First-principles data

Formula, Symmetry, Theory, Result
La3N2Br3, C2/m, DFT-HSE06, V/N 28.5 Å³/atom
Ca4FeO5, R-3m, DFT-r2SCAN, E_f -2.80 eV/atom